monoclinic Pm₆O₈(O₂) (No. 12) by HSE (remark: 4f levels left out) -> calculated electronic band gap 4.95 eV
monoclinic LaCoAlCmO₆ (No. 6) by r2SCAN+U -> calculated electronic band gap 1.81 eV
tetragonal RbBr₂Cl (No. 99) by HSE -> calculated electronic band gap 2.66 eV
orthorhombic K₂BeZnAs₂ (No. 59) by r2SCAN+rVV10 -> calculated electronic band gap 1.16 eV
rhombohedral Y₂SiCl₂ (No. 166) by HSE -> calculated electronic band gap 0.33 eV
tetragonal CaHgF₄ (No. 141) by HSE -> calculated electronic band gap 4.48 eV
Li2RhAg (Fm-3m) by r²SCAN -> calculated electronic band gap 0.00 eV
trigonal Cs₂TlBiF₆ (No. 164) by HSE -> calculated electronic band gap 4.99 eV
TiNbGe (P4/nmm) by r²SCAN -> calculated electronic band gap 0.00 eV
orthorhombic LCO (No. 66) by r2SCAN+U -> calculated electronic band gap 0.00 eV
α-TiNBr (Pmmn) by HSE -> calculated electronic band gap 1.57 eV
KSn2Cl5 (I4/mcm) by HSE -> calculated electronic band gap 3.74 eV
chalcopyrite BeSnAs2 (I-42d) by HSE -> calculated electronic band gap 1.33 eV
orthorhombic RbCH₄(HF₂) (No. 36) by HSE -> calculated electronic band gap 9.04 eV
cubic Rb₃TaS₄ (No. 217) by r²SCAN -> calculated electronic band gap 2.97 eV
cubic aluminum nitride (No. 225) by HSE -> calculated electronic band gap 6.08 eV; vs expt.: AlN (wurtzite, P63mc): band gap 5.9 eV (300 K)